First-principles data

- Y2Pt3CuGe4 (space group P-4m2), neutral Y vacancy, 30-atom cell: DFT (PBEsol) DOS near EF (about ±0.4 eV) 0.466 states/eV per atom
- Ti2W3C2N3 (space group #156), S atom occupying a C lattice site (next to 6 W), site fraction 1/8: r2SCAN meta-GGA substitutional energy 2.8 eV